DFT results

When HgTi(AsO4)2 [C2/m] is calculated with r²SCAN, the ΔE_f is -1.68 eV atom⁻¹.

When Fr₄NaHg₃F₁₂ [Im3̄m] is calculated with r²SCAN, the ΔE_f is -2.26 eV atom⁻¹.

When CaCF [C2/m] is calculated with r²SCAN, the ΔE_f is -2.18 eV atom⁻¹.

We ran r²SCAN on Sc₅Mg₄Hf [P4/mmm] and found that its ΔE_f is -0.01 eV atom⁻¹.

We ran r2SCAN+rVV10 on Sn₃Se₂S [Immm] and found that its ΔE_f is -0.43 eV atom⁻¹.

We ran r2SCAN+U on Zn₂NiV₃O₈ [C2] and found that its ΔE_f is -2.13 eV atom⁻¹.

When KPaTiO₅ [C2/c] is calculated with r²SCAN, the ΔE_f is -3.34 eV atom⁻¹.

When CoGeS [P2₁] is calculated with r²SCAN, the ΔE_f is -0.36 eV atom⁻¹.

We ran r2SCAN+rVV10 on Ra₂PoF₂ [I4/mmm] and found that its ΔE_f is -3.20 eV atom⁻¹.

When CsLiZnTe₂ [I4̄m2] is calculated with r2SCAN+rVV10, the ΔE_f is -1.05 eV atom⁻¹.

When In₃Ga₇ [C2/m] is calculated with r²SCAN, the ΔE_f is 0.09 eV atom⁻¹.

When MnIn₄SnS₈ [R3m] is calculated with r²SCAN, the ΔE_f is -0.72 eV atom⁻¹.

We ran r2SCAN+U on Tl₃Mg₂CoF₉ [P3̄m1] and found that its ΔE_f is -2.79 eV atom⁻¹.

We ran r2SCAN+rVV10 on Fr₂KInBr₆ [Fm3̄m] and found that its ΔE_f is -1.64 eV atom⁻¹.

When AuIn₅Te₈ [P4̄2m] is calculated with r2SCAN+rVV10, the ΔE_f is -0.38 eV atom⁻¹.

When FeRhIrAl [F4̄3m] is calculated with r²SCAN, the ΔE_f is -0.68 eV atom⁻¹.

When BaIr₃Ge₂ [P6/mmm] is calculated with r²SCAN, the ΔE_f is -0.49 eV atom⁻¹.

We ran r²SCAN on MgPd₆In₅ [Cmmm] and found that its ΔE_f is -0.62 eV atom⁻¹.

When TiPt₆Ga [P4/mmm] is calculated with r²SCAN, the ΔE_f is -0.73 eV atom⁻¹.

We ran r²SCAN on VCo₂Pd [R3̄m] and found that its ΔE_f is -0.07 eV atom⁻¹.

We ran r²SCAN on LiSrAsS₃ [P2₁/c] and found that its ΔE_f is -1.30 eV atom⁻¹.

We ran r²SCAN on Ac₂MnSnS₆ [P2₁/c] and found that its ΔE_f is -1.66 eV atom⁻¹.

When KNa₂YCl₆ [R3] is calculated with r2SCAN+rVV10, the ΔE_f is -2.40 eV atom⁻¹.

We ran r²SCAN on WNi₂Pd₆ [C2/m] and found that its ΔE_f is 0.01 eV atom⁻¹.